orthorhombic MgGeN2, Mn_Ge, 1 of 8 replaced by PBEsol → net magnetic moment of the simulation cell (spin only) 2.999 μB, largest local spin magnetic moment μ_spin 2.532 μB
scheelite-type CaMoO4 in I41/a, K substituting for Ca, 1 in 4 by r²SCAN+rVV10 → net magnetic moment of the simulation cell (spin only) 1 μB, largest local spin magnetic moment μ_spin 0.135 μB
Al3InBAs5 in R3m, Pb_In, 1 of 4 replaced by r²SCAN+rVV10 (remark: doubtful: the moment doesn't fit the electron count, so bands are partly filled on this k-mesh) → net magnetic moment of the simulation cell (spin only) 0.556 μB, largest local spin magnetic moment μ_spin 0.088 μB
CrRbC2O6 in R-3, C_i^{0}, 40-atom supercell by r2SCAN → net magnetic moment of the simulation cell (spin only) 12 μB, largest local spin magnetic moment μ_spin 2.578 μB
epsilon-FeSi in P213, V substituting for Fe, 1 in 16 by PBEsol → net magnetic moment of the simulation cell (spin only) 2.998 μB, largest local spin magnetic moment μ_spin 0.425 μB
K2SO3 in P-3m1, Ra_K (site 3 of 3), 1 of 12 replaced by PBEsol → net magnetic moment of the simulation cell (spin only) 1 μB, largest local spin magnetic moment μ_spin 0.080 μB
platinum sulfide PtS in P42/mmc, substitutional vanadium impurity at the Pt site, 1 of 16 replaced by RS-DDH (remark: doubtful) → net magnetic moment of the simulation cell (spin only) 3 μB
γ-InSe, Nb_Se (site 1 of 2), 1 of 14 replaced by rVV10 → net magnetic moment of the simulation cell (spin only) 1 μB, largest local spin magnetic moment μ_spin 0.839 μB